DFT results

With GGA-PBEsol, we obtain for NaBi (space group P4/mmm) a ρ(300 K) for 8 nm × 8 nm wire of 25.9 uOhm cm.

With GGA-PBEsol, we obtain for platinum telluride (PtTe) (space group No. 166) a ρ(300 K) for 8 nm × 8 nm wire of 31.2 uOhm cm.

With GGA-PBEsol, we obtain for NaCl-type thorium monoarsenide a ρ(300 K) for 8 nm × 8 nm wire of 23.4 uOhm cm.

Calculations on delta-Pd2Al3 (space group P-3m1) with GGA-PBEsol yield a ρ(300 K) for 8 nm × 8 nm wire of 20.2 uOhm cm.